Simulation summary

Compound & Space group & Theory & ΔE$_{hull}$ [meV atom⁻¹] & Atomisation energy per atom [eV/atom] & Calculated density [g/cm3] & Energy of formation including the spin-orbit interaction [eV/atom] \\
\hline
EuGa$_{2}$Sb$_{2}$O$_{7}$ & R32 & DFT (r2SCAN) & 77 & 4.73 & 5.38 & -1.985 \\